Formula & Space group & System & Theory & Remark & Log10 of the equilibrium pairing constant (the pairs' concentration over the product of the lone atoms', all per host atom, in dilute solution at 100 °C) & Log10 of the equilibrium pairing constant (the pairs' concentration over the product of the lone atoms', all per host atom, in dilute solution at 400 °C) \\
\hline
cubic Al & Fm$\bar{3}$m & F_Al–H_i pair (with F off-center), 108-atom host supercell & DFT-r2SCAN & not checked against measurements; may include binding to the vacancy beside F; the interaction reaches far, so further shells and periodic images may matter; only an order of magnitude, with no vibrational entropy & 6.6 & 3.8 \\
Cu & Fm-3m & In-Pd pair (In on Cu's site and Pd on Cu's site), 108-site supercell & PBEsol on rescaled r²SCAN geometries & not checked against measurements; only an order of magnitude, with no vibrational entropy & 2.3 & 2.0 \\
tetragonal Al2 Cu1 & I4/mcm & Ti_Al-F_i pair, θ-phase supercell with 96 lattice sites & RPBE on rescaled r²SCAN geometries & not checked against measurements; the interaction reaches far, so further shells and periodic images may matter; only an order of magnitude, with no vibrational entropy & 2.9 & 1.9 \\
cubic Ir & Fm$\bar{3}$m & Al_Ir-C_i pair, 108-atom host supercell & RPBE on rescaled r²SCAN geometries & not checked against measurements; the interaction reaches far, so further shells and periodic images may matter; only an order of magnitude, with no vibrational entropy & 3.2 & 2.3 \\